Calculated properties

DFT-HSE06 run on 3C-SiC in F-43m, interstitial F, charge -1 finished: separation between the fluorine atom and each of its 4 nearest silicon atoms = 1.89 Å, F–Si bond-stretching force constant (4 nearest Si neighbours) = 0.9 eV/Å², separation between the fluorine atom and each of its 6 nearest carbon atoms = 2.27 Å, F–C bond-stretching force constant (6 nearest C neighbours) = 8.2 eV/Å²